compound	space group	functional	E_f [eV per atom]
RaSiCl6	No. 148	r2SCAN	-1.81